First-principles data

When R-3m Bi(0001) on I4/mmm NbPd3(101) is calculated with r²SCAN+rVV10, the interfacial work of separation is 2.24 J m-2, the d_min (film–substrate) is 2.81 Å and the contact potential difference (CPD) is -0.689 eV.
We ran r²SCAN+rVV10 with HSE06 band edges on Bi2O3(010) on top of AlN(11-20) and found that its ΔE_v (Bi2O3 relative to AlN) is 0.401 eV and its ΔE_c (Bi2O3 relative to AlN) is -2.18 eV.
When Pt(111) in contact with Li2O(111) is calculated with r²SCAN+rVV10, the interlayer distance at the interface is 2.44 Å.
We ran r²SCAN+rVV10 on a film of Hf3Al3C5(0001) on Y2SiO5(20-1) (remark: this method failed a lab check: work of separation) and found that its interfacial work of separation is 1.63 J m-2.
When the interface of Hg0.4375Cd0.5625S0.375Se0.625 with In0.8125Al0.1875As (substrate: Zn0.0625Cd0.9375Se(110)) is calculated with HSE06 with spin–orbit coupling, the ΔE_v (Hg0.4375Cd0.5625S0.375Se0.625 relative to In0.8125Al0.1875As) is -0.545 eV, the theoretical bandgap of Hg0.4375Cd0.5625S0.375Se0.625 is 0.781 eV and the theoretical bandgap of In0.8125Al0.1875As is 0.537 eV.
When a film of TiAl3(001) on Tl2PtCl6(110) is calculated with r²SCAN+rVV10 (remark: this method failed a lab check: work of separation), the interfacial work of separation is 1.53 J m-2.
We ran r²SCAN+rVV10 with HSE06 band edges on F-43m CuI(110) on P21/c Ca3WO6(001) and found that its ΔE_v (CuI relative to Ca3WO6) is 2.28 eV and its ΔE_c (CuI relative to Ca3WO6) is 0.213 eV.
When a film of IrO2(110) on LiBr(100) is calculated with r²SCAN+rVV10, the d_min (film–substrate) is 1.83 Å and the interface dipole is 1.06 eV.
When P3121 BaZnO2(10-10) on Fd-3m Si(111) is calculated with r²SCAN+rVV10 with HSE06 band edges, the ΔE_v (BaZnO2 relative to Si) is -2.24 eV and the ΔE_c (BaZnO2 relative to Si) is 0.626 eV.
When a film of YB6(110) on CuInS2(110) is calculated with r²SCAN+rVV10, the d_min (film–substrate) is 1.85 Å and the interface dipole is 0.607 eV.
When Cu on AlGaSb2(110) is calculated with r2SCAN meta-GGA, the interfacial energy per unit area (γ_int) is 0.836 J m-2.
When MgTe2O5(010) on top of hexagonal MoTe2(0001) is calculated with r²SCAN+rVV10 with HSE06 band edges, the ΔE_v (MgTe2O5 relative to MoTe2) is -1.03 eV and the ΔE_c (MgTe2O5 relative to MoTe2) is 1.04 eV.
When bilayer LiSbO2 is calculated with r²SCAN+rVV10 (remark: this method failed a lab check: normal stiffness), the normal interface stiffness (K_nn) is 48.0 GPa/nm.
When ScTiSb in P4/nmm is calculated with r2SCAN meta-GGA, the E_form is -0.81 eV/atom.
We ran r²SCAN+rVV10 with HSE06 band edges on DyCl3(001) contacted by Ti8C5(01-12) (remark: this method failed a lab check: a barrier's change between two metals on one substrate; 4f levels left out) and found that its E_c − E_F at the interface is 0.595 eV and its E_F − E_v at the interface is 4.19 eV.
We ran r²SCAN+rVV10 with HSE06 band edges on RuP2(101) on top of SnF4(001) and found that its ΔE_v (RuP2 relative to SnF4) is 4.97 eV and its ΔE_c (RuP2 relative to SnF4) is 0.471 eV.